Calculated properties

| Formula | Theory | Remark | Result |
|---|---|---|---|
| PbTi0.5Zr0.5O3/LaIn0.5Ga0.5O3 heterojunction grown on PrScO3(001) | a dielectric-dependent hybrid + spin-orbit coupling | this method failed a lab check: barrier for electrons | CBO (LaIn0.5Ga0.5O3 − PbTi0.5Zr0.5O3) 1.035 eV |
| P21/m hafnium triselenide (001) covered by P6422 tantalum disilicide (10-10) | r2SCAN+rVV10 | - | smallest cross-interface atomic separation 2.61 Å; interface dipole Δ -1.24 eV |
| Pnma BaCu2S2(101) covered by P-3m1 lanthanum oxide (01-11) | r2SCAN+rVV10 | - | work of interfacial separation 1.14 J/m2; smallest cross-interface atomic separation 2.10 Å; interface dipole Δ -1.47 eV |
| CdZnTe2(110) covered by palladium ditelluride | r2SCAN with HSE06 band edges | this method failed its lab check | electron injection barrier 0.99 eV; hole injection barrier 0.49 eV |
| zinc oxide (10-10) covered by ZrCr2 | r²SCAN | - | interface energy E_int -1.65 J/m2 |
| zinc oxide (000-1) covered by CaSn3 | r²SCAN | - | interface energy E_int -1.20 J/m2 |
| crystalline Ta3W/a-Al2O3 gate stack | r²SCAN | a learned potential made the glass; this method failed its lab check | effective metal work function 4.244 eV |
| Pnnm Pd2B(110) on P21/m V2O5(001) | r2SCAN+rVV10 | this method failed a lab check: work of separation | work of interfacial separation 0.94 J/m2 |
| titanium nitride (001)–Ti-terminated calcium titanate (010) interface | r2SCAN+rVV10 | this method failed a lab check: a work of adhesion's change between two substrates | work of separation (WoS) 1.37 J/m2; interfacial work of adhesion (bounded above by 2γ of the metal) 1.37 J/m2; angle of contact 103 deg |
| crystalline Zr3HfC4/a-HfO2 gate stack, with 4.5 O/nm² at the interface | r²SCAN | a learned potential made the glass | vacuum work function of the separated metal slab 4.588 eV |
| R-3m Ba3Nb2O8(01-12) covered by P21/m titanium trisulfide (10-1) | r2SCAN+rVV10 | - | work of interfacial separation 0.46 J/m2; smallest cross-interface atomic separation 1.96 Å; interface dipole Δ 0.64 eV |
| AlSb0.125As0.875/In0.25Al0.125Ga0.625As heterojunction grown on AlSb0.125As0.875(001) | HSE06 + spin-orbit coupling | - | CBO (In0.25Al0.125Ga0.625As − AlSb0.125As0.875) -0.332 eV; VBO (AlSb0.125As0.875 − In0.25Al0.125Ga0.625As) -0.310 eV; calculated band gap Eg of AlSb0.125As0.875 1.745 eV; calculated band gap Eg of In0.25Al0.125Ga0.625As 1.103 eV |